Simulation summary

1. Ba2GaTe5Y (space group Cmc21): r2SCAN+rVV10 Ga rms displacement from equilibrium along a, ⟨u_a²⟩^(1/2), at 298 K 0.113 Å, rms vibrational amplitude of Ga in the b direction at 298 K 0.123 Å, root-mean-square displacement of gallium along the c axis at 298 K 0.129 Å, Te rms displacement from equilibrium along a, ⟨u_a²⟩^(1/2), at 298 K 0.106 Å, rms vibrational amplitude of Te in the b direction at 298 K 0.119 Å, root-mean-square displacement of tellurium along the c axis at 298 K 0.119 Å